{"formula": "polar orthorhombic HfO2", "sg": "Pca21, no. 29", "case": "(N_O–H_i) defect complex, charge +1, spin 1/2, on the O site with 3 Hf at a mean 2.10 Å, about C1 symmetry, nucleus: Hf with 6 O at 2.02 to 2.21 Å and 1 N at 2.49 Å, 2.49 Å from the atom with the most spin", "xc": "HSE06", "remark": "this charge is never the stable one; the electron may be partly the host's own; the isotropic part lacks core polarization", "principal ¹⁷⁷Hf hyperfine value (smallest in size) [MHz]": 2.86, "principal ¹⁷⁷Hf hyperfine value (middle in size) [MHz]": 2.99, "principal ¹⁷⁷Hf hyperfine value (largest in size) [MHz]": 25.4}